DFT results

crystal	symmetry	system	theory	calculated band gap Eg [eV]
tetragonal BeZnSi₂N₄	No. 82	start: r²SCAN	GW (G0W0 from r2SCAN)	5.47
rhombohedral In₂Hg₃Se₆	No. 146	-	G0W0 with spin-orbit coupling	0.93
triclinic IrSn₈Ga₁₅O₃₂	No. 1	-	HSE06	2.12
LuYO2(O2)	Cm	-	HSE06	5.86